PBEsol gives w-AlN:B with B at 20.8% of cation sites (stress-free, one quasi-random Al38B10N48 cell) (remark: the same calculation in HSE06 missed its lab check) a calculated band-gap energy (counting any defect levels) of 4.26 eV.

HSE06 gives polar orthorhombic (Pca21) Hf0.5Zr0.5O2 with Al on 12.5% of the cation sites and F on 6.25% of the anion sites (stress-free, one quasi-random Hf14Zr14Al4O60F4 cell) (remark: not checked against measurements; a more distorted form of the stress-free polar phase is lower) a calculated band-gap energy (counting any defect levels) of 5.76 eV.

optB86b-vdW gives an antiparallel bilayer of SnSe2 on GaSe in AbbA BaC stacking (sites lettered from the bottom, anions in capitals, strained to a common lattice) (remark: not checked against measurements) a calculated band-gap energy of 0.48 eV.

DD-PBE0 on r²SCAN+rVV10 geometries gives rutile TiO2 with 6 Sn for Ti in 8 formula units (one quasi-random cell, stress-free, space group Cm) (remark: not checked against measurements) a calculated band-gap energy of 3.95 eV.

r²SCAN+rVV10 predicts that cerium-doped tetragonal-phase HfO2 (P42/nmc), doping level 6.25% of cation sites (clamped to the polar phase's (001) plane at 0% biaxial strain, in its own lowest orientation, one quasi-random Hf30Ce2O64 cell) (remark: not checked against measurements) has a calculated band-gap energy (counting any defect levels) of 2.71 eV.

r2SCAN predicts that magnesium-substituted zincblende Al0.75Sc0.25N with a cation-site dopant fraction of 6.25% balanced by vacancies at 2.08% of the nitrogen positions (stress-free, one quasi-random Al33Sc12Mg3N47 cell) (remark: the same calculation in HSE06 missed its lab check) has a calculated band-gap energy (counting any defect levels) of 0.84 eV.

HSE06 on r²SCAN+rVV10 geometries predicts that P21/c-phase Hf0.5Zr0.5O2 with 6.25% of cation sites La, 6.25% of cation sites Al and 3.12% of O sites vacant to compensate charge (stress-free, one quasi-random Hf14Zr14La2Al2O62 cell) (remark: not checked against measurements) has a calculated band-gap energy (counting any defect levels) of 5.40 eV.

HSE06 on r²SCAN+rVV10 geometries predicts that 2L SnSe2 with antiparallel AbC-AcB stacking order (under a vertical pressure of 4 GPa, sites lettered from the bottom, anions in capitals) (remark: not checked against measurements) has a calculated band-gap energy of 1.28 eV.

HSE06 on r²SCAN+rVV10 geometries predicts that In-substituted polar orthorhombic Hf0.5Zr0.5O2 with In on 12.5% of cation sites and 3.12% of the O sites vacant to compensate it (stress-free, one quasi-random Hf14Zr14In4O62 cell, uniform polarization reversal with the polar and spacer layers swapping roles) has a calculated band-gap energy (at the transition state) of 4.96 eV.

HSE06 on r²SCAN+rVV10 geometries predicts that zinc blende Al0.75Sc0.25N with Gd on 8.33% of the cation sites (stress-free, one quasi-random Al32Sc12Gd4N48 cell) (remark: this method missed its lab check; 4f levels left out) has a calculated band-gap energy (counting any defect levels) of 3.77 eV.

HSE06 on r²SCAN+rVV10 geometries predicts that layered hexagonal phase of GaN containing magnesium at 4.17% and niobium at 2.08% of the cation sites, constrained to stay flat (stress-free, one quasi-random Ga45Mg2NbN48 cell) (remark: this method missed its lab check) has a calculated band-gap energy (counting any defect levels) of 2.70 eV.

HSE06 on r²SCAN+rVV10 geometries predicts that Sr-doped monoclinic Hf0.5Zr0.5O2 (P21/c) with Sr on 9.38% of cation sites and charge-compensating vacancies on 4.69% of O sites (stress-free, one quasi-random Zr15Hf14Sr3O61 cell) (remark: not checked against measurements) has a calculated band-gap energy (counting any defect levels) of 5.03 eV.

HSE06 on r²SCAN+rVV10 geometries predicts that Ca-alloyed BaZrO3 perovskite with 4 Ca on the Ba sublattice per 8 formula units (one quasi-random cell, stress-free, space group Pm) (remark: not checked against measurements) has a calculated band-gap energy of 5.01 eV.

r²SCAN+rVV10 predicts that titanium-doped zinc blende GaN, 12.5% of cation sites, with vacancy compensation on 4.17% of cation sites (stress-free, one quasi-random Ga40Ti6N48 cell) (remark: the same calculation in HSE06 missed its lab check) has a calculated band-gap energy (counting any defect levels) of 1.74 eV.

HSE06 predicts that Pb-substituted polar orthorhombic Hf0.5Zr0.5O2 with Pb on 9.38% of cation sites and 4.69% of the O sites vacant to compensate it (stress-free, one quasi-random Zr15Hf14Pb3O61 cell) (remark: not checked against measurements) has a calculated band-gap energy (counting any defect levels) of 4.07 eV.

HSE06 on r²SCAN+rVV10 geometries gives wurtzite-type AlN with boron on 25% of the cation sites, segregated to every second (0001) plane (stress-free, Al36B12N48 cell) (remark: this method missed its lab check) a calculated band-gap energy (counting any defect levels) of 4.74 eV.

HSE06 on r²SCAN+rVV10 geometries gives Lu-doped Pbcn Hf0.5Zr0.5O2 (6.25 cat.% Lu) with compensating O vacancies on 1.56% of O sites (stress-free, one quasi-random Hf15Zr15Lu2O63 cell) (remark: not checked against measurements) a calculated band-gap energy (counting any defect levels) of 5.12 eV.

r²SCAN+rVV10 gives Si-alloyed BaTiO3 perovskite with 1 Si on the Ti sublattice per 8 formula units (stress-free, space group Cm) (remark: not checked against measurements; functionals give different space groups) a calculated band-gap energy of 2.23 eV.

HSE06 on r²SCAN+rVV10 geometries gives (Be, O)-codoped GaN in the layered hexagonal structure (buckling fixed at zero, 2.08% cation and 2.08% anion substitution, respectively) (stress-free, one quasi-random Ga47BeN47O cell) (remark: this method missed its lab check) a calculated band-gap energy (counting any defect levels) of 2.74 eV.

HSE06 on r²SCAN+rVV10 geometries predicts that polar orthorhombic (Pca21) HfO2 with Ca on 6.25% of the cation sites and Mo on 6.25% of the cation sites (stress-free, one quasi-random Hf28Ca2Mo2O64 cell, uniform polarization reversal with the polar and spacer layers swapping roles) (remark: another path to the same state is lower) has a calculated band-gap energy (at the transition state) of 3.58 eV.

r2SCAN gives Pb-substituted polar orthorhombic Hf0.5Zr0.5O2 with Pb on 3.12% of cation sites and 1.56% of the O sites vacant to compensate it (stress-free, one quasi-random Zr16Hf15PbO63 cell) (remark: not checked against measurements) a calculated band-gap energy (counting any defect levels) of 3.53 eV.

HSE06 on r²SCAN+rVV10 geometries gives the (100) 180° domain wall in orthorhombic Pca21 HfO2 (with the tetragonal pattern kept and the polar layers shifted by half a cell) (remark: not checked against measurements) a calculated band-gap energy (of a single domain, on the supercell's k-mesh) of 6.11 eV, a calculated band-gap energy (with the walls, on the supercell's k-mesh) of 6.09 eV, a VBM energy measured from the VBM of a single domain of 0.01 eV and a conduction band minimum relative to that of a single domain of 0.00 eV.

HSE06 on r²SCAN+rVV10 geometries gives titanium-doped tetragonal-phase Hf0.5Zr0.5O2 (P42/nmc), doping level 37.5% of cation sites (stress-free, one quasi-random Ti12Hf10Zr10O64 cell) (remark: not checked against measurements; the tetragonal cell is distorted, and is tetragonal only on average) a calculated band-gap energy (counting any defect levels) of 4.55 eV.

r2SCAN gives wurtzite AlN co-doped with Zn (25% of cation sites) and V (12.5% of cation sites) (stress-free, one quasi-random Al30Zn12V6N48 cell) (remark: the same calculation in HSE06 missed its lab check) a calculated band-gap energy (counting any defect levels) of 0.17 eV.

HSE06 on r²SCAN+rVV10 geometries gives Ti-substituted Pca2₁ ZrO2, 6.25% of cation sites ((111) film at +2% biaxial strain, one quasi-random Zr30Ti2O64 cell) (remark: not checked against measurements) a calculated band-gap energy (counting any defect levels) of 4.72 eV.

HSE06 on r²SCAN+rVV10 geometries gives oxygen-deficient brookite TiO2 with 1 O vacancy and 1 Ti-site Ca per 8 f.u. (lowest arrangement found, stress-free, space group P1) (remark: not checked against measurements; the brookite cell is partly reconstructed; the brookite cell's phonons weren't tested) a calculated band-gap energy of 4.36 eV.

PBEsol gives Mg-substituted polar orthorhombic ZrO2 with Mg on 3.12% of cation sites and 1.56% of the O sites vacant to compensate it (clamped to the polar phase's (111) plane at -1% biaxial strain, in its own lowest orientation, one quasi-random Zr31MgO63 cell) (remark: not checked against measurements) a calculated band-gap energy (counting any defect levels) of 3.60 eV.

DD-PBE0 on r²SCAN+rVV10 geometries gives anatase TiO2 with 2 Si for Ti in 8 formula units (one quasi-random cell, stress-free, space group C2/m) (remark: not checked against measurements) a calculated band-gap energy of 3.47 eV.

PBEsol predicts that monoclinic (P21/c) HfO2 with N on 1.56% of the anion sites and F on 1.56% of the anion sites (stress-free, Hf32O62NF cell) (remark: not checked against measurements) has a calculated band-gap energy (counting any defect levels) of 3.80 eV.

LDA gives tetragonal (P42/nmc) ZrO2:Mn with Mn at a cation-site fraction of 6.25% and compensating V_O at an O-site fraction of 3.12% (stress-free, one quasi-random Zr30Mn2O62 cell) (remark: not checked against measurements) a calculated band-gap energy (counting any defect levels) of 1.46 eV.

HSE06 on r²SCAN+rVV10 geometries predicts that antipolar Pbca ZrO2 co-doped with 6.25% Ga on the cation sublattice and 3.12% F on the anion sublattice (stress-free, one quasi-random Zr30Ga2O62F2 cell) (remark: not checked against measurements) has a calculated band-gap energy (counting any defect levels) of 5.29 eV.

LDA gives yttrium–scandium co-doped tetragonal ZrO2 (P42/nmc), on 3.12% and 3.12% of cation sites respectively, with 1.56% of O sites vacant as compensation (stress-free, one quasi-random Zr30YScO63 cell) (remark: not checked against measurements) a calculated band-gap energy (counting any defect levels) of 3.89 eV.